{"compound": "RbLi2InCl6", "space_group": "R-3", "method": "HLE16", "me* [m_e]": 2.27}
{"compound": "BaCa", "space_group": "P63/mmc", "system": "on the lattice of BaSr", "method": "r2SCAN", "resistivity ρ at 300 K [μΩ-cm]": 66.7}
{"compound": "LiYO2", "space_group": "R-3m", "method": "PBEsol", "calculated min. direct gap [eV]": 3.434}
{"compound": "Ti3GeO8", "space_group": "C222", "method": "LDA", "mixing energy relative to TiO2 and GeO2 in the I41/amd structure [meV per atom]": 8.386}